First-principles data

compound, symmetry, case, method, remark, total magnetic moment per atom [μB per atom]
Cu4CoSi2S7, C2, -, GGA-PBEsol, not the ground state, 0.21
CaRhCoP2, I-4m2, "(100) facet, 7.8 Å film", optPBE-vdW, -, 0.00
Fe2CoNi2, R-3m, -, LDA (VWN), -, 1.53
NdRh2P2, P4/nmm, "(100) facet, 4.1 Å film", GGA-PBEsol, -, 0.70
LuMnRuSi2, I-4m2, -, HSE, -, 0.59
Mn3Co3Si2, R3m, "(11-20) surface, 7.9 Å film", GGA-PBEsol, "doubtful: the cells may be in different spin or electronic states, so their differences needn't come from the stated change", 0.77
Pt7Ni2, -, "thin (11-20)-oriented layer, about 7 Å thick ({211} on the underlying cubic axes), with Pd for the outermost Pt", GGA-PBEsol, -, 0.36
Fe5C2, C2/c, "(001) facet, 7.3 Å film", r²SCAN, -, 1.73
Co2Cu2Al, I4/mmm, "(001) facet, 14.2 Å film", BEEF-vdW, -, 0.27
VSi2O6, C2/c, "(001) facet, 5.0 Å film", GGA-PBEsol, -, 0.11
La3Fe2B2N3, I4/mmm, "(100) facet, 3.6 Å film", PBEsol+SOC, -, 0.47
Ba2PoMnO6, Fm-3m, -, r²SCAN, not the ground state, 0.30
CrI3, R-3, "two-dimensional structure, 1 layer", DFT-LDA, -, 0.75
Rh5Al, -, "thin (101)-oriented layer, about 11 Å thick ({331} on the underlying cubic axes), with Co for the outermost Rh", r²SCAN, -, 0.48
PrTiGe, P4/nmm, "(100) surface, 4.0 Å film", PBEsol+U, -, 1.08
TiAgIn, C2/m, "(100) facet, 14.3 Å film", HSE, -, 0.51